First-principles data

| Formula | Space group | Method | Result |
|---|---|---|---|
| Hg3Se2F2 | #199 | DFT (r2SCAN) | frequency of the highest optical mode at q = 0 neglecting LO–TO splitting 227 cm^-1; ν (strongest IR line) 135 cm^-1; relative contribution of the strongest band to the total infrared intensity 35 %; I_IR of the most intense line 470 km/mol per formula unit; summed intensity of all IR-active modes per unit volume 8.95 km/mol per Å³ |
| Hf4Nb5H7 | I4mm | DFT (r2SCAN) | atomic volume 12 Å3/atom |